DFT results

CoRhAl [F$\bar{4}$3m, cubic] by GGA-PBEsol → magnetic moment 0.67 μB per atom
Rb$_5$RhSO$_2$ [P4/mmm, tetragonal] by GGA-PBEsol → magnetic moment 0.22 μB per atom
RhCo$_7$ [P$\bar{6}$m2, hexagonal] by r²SCAN+rVV10 → magnetic moment 1.68 μB per atom
SrCoGaO$_6$ [P$\bar{3}$1m, trigonal] by r²SCAN (remark: doubtful: two programs disagree under PBEsol) → magnetic moment 0.25 μB per atom
CuMnGaS3 [P1], spins 90° spiral by PBEsol+U → magnetic moment 0.00 μB per atom
U2IrC2 [I4/mmm] by r²SCAN → magnetic moment 0.53 μB per atom
MgMnFe$_2$N [P4/mmm, tetragonal] by LAK (remark: doubtful: it relaxed to a cell whose proportions differ from the given one's by over 8%) → magnetic moment 1.68 μB per atom
Tl$_2$VSiO$_5$ [P4/nmm, tetragonal] by PBE+U → magnetic moment 0.11 μB per atom
Mg$_3$HfCo$_8$ [P3m1, trigonal] by vdW-DF → magnetic moment 0.69 μB per atom
Na2UBr6 [Fm-3m] by r²SCAN → magnetic moment 0.22 μB per atom
CrFBr2 [Immm], on the lattice of CrFCl2 by HSE → magnetic moment 0.75 μB per atom
CaMnO$_2$ [Pmmn, orthorhombic], under 2 GPa by AM05 → magnetic moment 1.25 μB per atom
Na$_2$AlNiO$_4$ [P2/m, monoclinic], under 2 GPa by r²SCAN (remark: not the ground state) → magnetic moment 0.00 μB per atom
Ba3RuFe2O9 [P-3m1] by HSE → magnetic moment 0.80 μB per atom
ScIrCoGe [F$\bar{4}$3m, cubic] by SCAN+rVV10 → magnetic moment 0.26 μB per atom
AgMnInTe$_3$ [Cm, monoclinic], ferromagnetic alignment by TASK → magnetic moment 0.83 μB per atom
Fe$_4$PtPdNi$_2$ [Cmmm, orthorhombic], under 5 GPa by HSE → magnetic moment 1.81 μB per atom
SrMnCl4 [P2/m], spins parallel by rev-vdW-DF2 → magnetic moment 0.83 μB per atom
Co$_5$Ni$_3$ [I$\bar{4}$m2, tetragonal] by rev-vdW-DF2 → magnetic moment 1.25 μB per atom
YbFe$_2$O$_4$ [C2/m, monoclinic] by GGA-PBEsol (remark: 4f moments left out) → magnetic moment 0.00 μB per atom
Ti$_2$Fe$_2$Rh$_2$SiAl [P$\bar{4}$m2, tetragonal] by AM05 → magnetic moment 0.11 μB per atom
Zn$_2$Fe$_3$Ge [R$\bar{3}$m, rhombohedral] by WC → magnetic moment 0.97 μB per atom
MnNi$_2$As [P4/mmm, tetragonal], -0.8% (001) biaxial strain by MS-B86bl → magnetic moment 0.03 μB per atom
FeRh$_4$ZnCd$_2$ [P4/mmm, tetragonal] by HSE12 (remark: not the ground state) → magnetic moment 0.67 μB per atom
Mn$_4$Fe$_2$GeSi [P$\bar{4}$m2, tetragonal] by GGA-PBEsol (remark: doubtful) → magnetic moment 0.51 μB per atom
ScRhNiSn [I$\bar{4}$m2, tetragonal], constrained to the ScRhPtSn lattice by LDA (VWN) → magnetic moment 0.00 μB per atom
Sr$_2$NiO$_2$Cl$_2$ [I4/mmm, tetragonal], FM spin arrangement by DFT-LDA → magnetic moment 0.09 μB per atom
TaMn$_2$In [P4/mmm, tetragonal], FM spin arrangement by GGA-PBEsol → magnetic moment 0.64 μB per atom
Fe$_2$MnPd [Fm$\bar{3}$m, cubic] by HSE → magnetic moment 2.65 μB per atom
GaNi$_6$Si [P4/mmm, tetragonal] by r²SCAN → magnetic moment 0.15 μB per atom
MnPtTe [R3m, rhombohedral], uniaxially strained by -1% along [1$\bar{1}$00] by GGA-PBEsol → magnetic moment 0.00 μB per atom
VMo$_2$TaS$_8$ [P3m1, trigonal] by DFT-LDA → magnetic moment 0.04 μB per atom